{"formula": "Y5Si3", "sg": "I4/mcm, no. 140", "xc": "r²SCAN", "density of states at the Fermi energy [per eV per atom]": 0.64}
{"formula": "HfZrZn2Al", "sg": "Amm2", "xc": "r²SCAN", "density of states at the Fermi energy [per eV per atom]": 0.41}
{"formula": "Ho2Ni2In", "sg": "P4/mbm", "xc": "r²SCAN", "density of states at the Fermi energy [per eV per atom]": 0.57}
{"formula": "SrCa2GeO", "sg": "P4/mmm", "xc": "r²SCAN", "density of states at the Fermi energy [per eV per atom]": 0.005}
{"formula": "Zr3Y2Ge4", "sg": "P21/c, no. 14", "xc": "r²SCAN", "density of states at the Fermi energy [per eV per atom]": 0.61}
{"formula": "MnSb3", "sg": "Im-3, no. 204", "xc": "r²SCAN+rVV10", "density of states at the Fermi energy [per eV per atom]": 0.41}
{"formula": "Ta6WRu5", "sg": "Immm", "xc": "r²SCAN", "density of states at the Fermi energy [per eV per atom]": 0.81}
{"formula": "LaY6Al2", "sg": "C2/m", "xc": "r²SCAN", "density of states at the Fermi energy [per eV per atom]": 0.53}
{"formula": "CuGeSe3", "sg": "C2/m, no. 12", "xc": "r²SCAN+rVV10", "density of states at the Fermi energy [per eV per atom]": 0.42}
{"formula": "La4Si2Sb", "sg": "I-42d, no. 122", "xc": "r²SCAN", "density of states at the Fermi energy [per eV per atom]": 0.93}
{"formula": "B2 ScIr", "sg": "Pm-3m", "xc": "r²SCAN", "density of states at the Fermi energy [per eV per atom]": 0.19}
{"formula": "Sn3GaZr5", "sg": "P63/mcm, no. 193", "xc": "r²SCAN", "density of states at the Fermi energy [per eV per atom]": 0.62}